Compound  Space group  Case  Functional  Remark  Result
halfway point of 1/6[11-2] slip on the (111) plane in random fcc Ag0.75Zn0.25  -  without segregation  PBEsol on r2SCAN geometries  not checked against measurements  generalized stacking fault energy 87.6 mJ/m²
Wulff-shaped particle of anatase (I41/amd) TiO2  -  with water at a chemical potential of -1.0 eV from a free molecule's energy at 0 K, from bulk and surface energies alone  r2SCAN+rVV10  this method missed its lab check; probably wrong, as the bulk phases come out in the wrong order  equivalent sphere diameter above which it is more stable than the rutile (P42/mnm) phase (at that phase's density) 2.6 nm
α-GeTe  R3m  I on Te's site, with the pure elements as reservoirs  r2SCAN+rVV10 with HSE06 band edges  not checked against measurements  formation energy with Fermi level in mid gap 0.55 eV; most stable charge with Fermi level in mid gap 1 e
lone P ad-atom directly on InP(110), with no layer in between  -  -  transition-state theory on HSE06//r2SCAN+rVV10 with r2SCAN+rVV10's prefactor  the same calculation in r2SCAN+rVV10 missed its lab check on barriers  rate per path of hopping in the second easiest direction (25 °C) 0.0015 s⁻¹; rate per path of hopping in the second easiest direction (100 °C) 2.3 s⁻¹; rate per path of hopping in the second easiest direction (250 °C) 9800 s⁻¹; rate per path of hopping in the second easiest direction (400 °C) 1e+06 s⁻¹
S-decorated Σ5 (310)[001] symmetric tilt GB in face-centred cubic Ir  -  1.07 solute atoms per nm²  DFT (PBEsol)  the same calculation in r2SCAN missed its lab check  segregation energy from its most stable site in bulk Ir (negative if bound) (most stable site) -2.04 eV
clean (110) surface of NiAl  -  C atom (in C2H3O; bonded to 3 H and C) of reacted acetic acid (split into C2H3O (on Al and Ni) and OH (on Al and Ni)), coverage 1.08 per nm²  r2SCAN ΔSCF on r2SCAN+rVV10 geometries  not checked against measurements; other products may be lower  core-level C 1s binding-energy shift (relative to C bonded to 3 H and C in gaseous AcOH, after adding the adsorbate-free surface's work function) -1.91 eV; initial-state part of the C 1s shift (relative to C bonded to 3 H and C in gaseous AcOH, after adding the adsorbate-free surface's work function) 0.61 eV; final-state (screening) part of the C 1s shift (relative to C bonded to 3 H and C in gaseous AcOH, after adding the adsorbate-free surface's work function) -2.52 eV
α-calcium difluoride  -  substitutional vanadium on the Ca site  r2SCAN meta-GGA  -  distance from the V atom to its nearest neighbour, F (charge +3) 1.84 Å; displacement of the V atom from the lattice site (charge +3) 0.01 Å; distance from the V atom to its nearest neighbour, F (charge +2) 1.97 Å; displacement of the V atom from the lattice site (charge +2) 0.01 Å; distance from the V atom to its nearest neighbour, F (charge 0) 2.18 Å; displacement of the V atom from the lattice site (charge 0) 0.00 Å
the gas-phase dissociative ionization e⁻ + GeF(NH2)2 → Ge(NH2)2⁺ + F + 2 e⁻  -  -  r2SCAN-D4//ωB97X-D3(BJ)  not checked against measurements  thermochemical threshold energy at 0 K 11.94 eV
gas-phase dissociative electron attachment e⁻ + SeMe(SiH3) → Se(SiH3) + CH3⁻  -  -  PBE0-D3(BJ)//ωB97X-D3(BJ)  not checked against measurements  thermochemical threshold energy at 0 K 2.70 eV
vacancy-compensated Be-doped Pca2₁ Hf0.5Zr0.5O2, Be on 3.12% of cation sites and vacancies on 1.56% of O sites  -  stress-free, one quasi-random Zr16Hf15BeO63 cell  r2SCAN+rVV10  -  mean Bader charge of Be 1.76 e; mean Bader charge of Hf 2.73 e; mean Bader charge of Zr 2.69 e; mean Bader charge of O -1.36 e
cubic platinum  Fm-3m, cubic  freestanding 1.8-nm-thick (110)-oriented thin film, 13 atomic layers, 300 K, current along [001]  r2SCAN on rescaled PBEsol geometries  not checked against measurements  ballistic conductance per width (Fermi level shifted by -0.2 eV) 39.1 G₀/nm; ballistic conductance per width (Fermi level shifted by -0.1 eV) 41.0 G₀/nm; ballistic conductance per width (Fermi level shifted by +0.1 eV) 31.6 G₀/nm; ballistic conductance per width (Fermi level shifted by +0.2 eV) 26.5 G₀/nm
(0001) face of 4H-SiC with every outermost silicon atom terminated by a single OH  -  etch step (*C)3Si(OH) + H2O(g) → (*C)2Si(OH)2 + *CH (H2O breaking the Si-C back bond), 0.98 nm² cell  RPBE//r2SCAN+rVV10  r2SCAN+rVV10 missed its lab check on barriers; a higher saddle may lie on the way; on the hexagonally stacked one of this polytype's two terraces; the saddle covers only a later part of the step  activation barrier (from the adsorbed state) 4.04 eV; transition-state energy (relative to the separated reactants) 3.99 eV